First-principles data

Task: estimate the PBE result for the (10-10) surface plane of NiAs-type PdSb (7.2 Å slab) (remark: doubtful).
Answer: density of states within about 0.2 eV of the Fermi energy 0.858 states/eV per atom

Q: What does PBEsol give for the (100) surface plane of Ru$_{2}$ThGe$_{2}$ (I4/mmm) (6.4 Å slab)?
A: The density of states within about 0.2 eV of the Fermi energy is 0.827 states/eV per atom.

Q: What does LDA give for the (110) surface of fcc Ir (Fm-3m) (8.2 Å film)?
A: The density of states within about 0.2 eV of the Fermi energy is 1.258 states/eV per atom.

Task: estimate the PBE result for the (001) surface of eta-AuSn4 (Ccce) (6.6 Å film) (remark: doubtful).
Answer: density of states within about 0.2 eV of the Fermi energy 0.425 states/eV per atom

Task: estimate the PBEsol result for the (11-20) surface of ZrTaC2 (R-3m) (8.0 Å film).
Answer: density of states within about 0.2 eV of the Fermi energy 0.295 states/eV per atom

Q: What does PBEsol give for the (010) surface plane of WCoP (Pnma) (7.5 Å slab)?
A: The density of states within about 0.2 eV of the Fermi energy is 0.998 states/eV per atom.

Q: What does PBEsol give for a sheet of CdI2-type FeBr2 (P-3m1) (3 layers)?
A: The density of states within about 0.2 eV of the Fermi energy is 0.936 states/eV per atom, the spin polarization ratio near the Fermi energy is -100 % and the largest local magnetic moment (spin contribution) is 3.545 μB.

Q: What does PBEsol give for the (11-20) surface plane of Ba$_{2}$N (R-3m) (5.9 Å slab)?
A: The density of states within about 0.2 eV of the Fermi energy is 0.571 states/eV per atom.

Task: estimate the PBEsol result for Bi$_{2}$O$_{2}$Te (I4/mmm).
Answer: density of states within about 0.2 eV of the Fermi energy 0.058 states/eV per atom

Q: What does PBE give for the (10-10) surface plane of Fe$_{2}$Si (P-3m1) (10.2 Å slab)?
A: The density of states within about 0.2 eV of the Fermi energy is 0.696 states/eV per atom, the spin polarization ratio near the Fermi energy is -1.40 % and the largest local magnetic moment (spin contribution) is 2.531 μB.

Task: estimate the PBEsol result for the (001) surface plane of B11 AgZr (P4/nmm) (13.1 Å slab).
Answer: density of states within about 0.2 eV of the Fermi energy 1.003 states/eV per atom

Task: estimate the r2SCAN+rVV10 result for the (100) surface plane of InPt$_{2}$As (Pmn2$_{1}$) (7.4 Å slab).
Answer: density of states within about 0.2 eV of the Fermi energy 0.345 states/eV per atom

Q: What does r2SCAN+D3(BJ) give for TiSSe (P3m1)?
A: The density of states within about 0.2 eV of the Fermi energy is 0.133 states/eV per atom.

Task: estimate the PBE result for the (100) surface of NbW2Si6 (C2/m) (16.0 Å film).
Answer: density of states within about 0.2 eV of the Fermi energy 0.441 states/eV per atom

Task: estimate the WC result for the (110) surface of MoTi (Pm-3m) (8.8 Å film).
Answer: density of states within about 0.2 eV of the Fermi energy 1.173 states/eV per atom

Q: What does r2SCAN give for the (110) surface plane of Mo$_{3}$W$_{4}$ (I4/mmm) (6.7 Å slab) (remark: doubtful)?
A: The density of states within about 0.2 eV of the Fermi energy is 0.918 states/eV per atom.